[PBE0-D3(BJ)] gaseous Fe(dmp)3, dmp: 3-dimethylaminopropyl (remark: a ground state's spin is unsure): energy of the sextet relative to the quartet = 36.4 kJ/mol, energy of the doublet relative to the quartet = 75.4 kJ/mol